First-principles data

| crystal | space group | case | theory | remark | isotropic ¹⁷O hyperfine coupling a [MHz] | axial ¹⁷O hyperfine coupling b (A∥ = a + 2b) [MHz] | quadrupole coupling eQVzz/h of ¹⁷O [MHz] | net spin on the atom (in its Voronoi cell) [electrons] |
|---|---|---|---|---|---|---|---|---|
| alpha-quartz SiO2 | P3221 | Ge on Si's site next to Ge on Si's site, charge -1, spin 1/2, about C1 symmetry, nucleus: O with 1 Si at 1.58 Å and 1 Ge at 1.80 Å, 1.8 Å from the atom with the most spin | DD-PBE0 on HSE06 geometries | this charge is never the stable one | -46.7 | -2.91 | -6.13 | 0.020 |
| monoclinic HfO2 | P2_1/c | Ta in an interstitial position (Ta_i), charge 0, spin 1/2, about C1 symmetry, nucleus: O with 4 Hf at 2.13 to 2.31 Å and 1 Ta at 2.19 Å, 2.19 Å from the atom with the most spin | DD-PBE0 on HSE06 geometries | - | -17.9 | -1.17 | 1.94 | 0.011 |